Calculated properties

Q: What does rev-vdW-DF2 give for MoSn2S6 in C2/m (-1.2% biaxial strain in the (001) plane)?
A: The maximum first-shell bond length around tin is 2.641 Å and the (001) out-of-plane strain is 0.593 %.

Q: What does BLYP give for BaSrSn2Se6 in Imm2?
A: The volume is 32.7 A^3/atom.

Task: estimate the PET-MAD-S 1.6 (machine-learned potential) result for Cr3TaCN3 in P3m1 (+1.6% [0001] uniaxial strain, lateral dimensions fixed).
Answer: energy relative to the unstrained structure 4.702 meV atom⁻¹ and uniaxial stress σ (positive in tension) 10.27 GPa

Task: estimate the r2SCAN+rVV10+SOC result for Mo5B6 in Cmmm (remark: doubtful: it includes the strain energy of another functional's geometry).
Answer: enthalpy of formation -0.48 eV/atom

Task: estimate the DFT (PBEsol) result for Co3NiCu4 in C2 ((100) biaxial strain, ε = +0.5%).
Answer: maximum first-shell bond length around nickel 2.516 Å and (100) out-of-plane strain -0.322 %

Q: What does DFT (PBEsol) give for Ta3Ge2Si4 in C2 (+1% uniaxial strain along [100])?
A: The DOS near E_F (about ±0.2 eV) is 0.373 states/eV per atom.

Q: What does bond-order (force field) give for ordered Cd0.5Zn0.5Te in Pmn2_1 ((001) biaxial strain, ε = +1%)?
A: The volume is 31.0 A^3/atom.

Task: estimate the HSE06 hybrid DFT result for MgZn3S2Se2 in P3m1.
Answer: calculated minimum direct band gap 2.564 eV

Task: estimate the DFT (PBE) result for Ga5AlAs6 in Cm.
Answer: ρ_calc 4.812 g/cm^3, average distance from each atom to its closest neighbor 2.484 Å, cell parameter a 15.08 Å, b-axis lattice constant 4.054 Å, c-axis lattice parameter 9.684 Å and cell angle beta (conventional cell) 105.9 °

Task: estimate the SCAN result for MoSiC2 in P-4m2.
Answer: density of states at the Fermi level 0.674 states/eV per atom and mean carrier speed at the Fermi energy 4.002 10⁵ m/s

Q: What does WC give for a 2D sheet of HfSSe?
A: The ionization potential is 5.70 eV.

Q: What does DFT (PBEsol) give for a 2D sheet of TiSnSe4?
A: The DOS near E_F (about ±0.2 eV) is 0.223 states/eV per atom.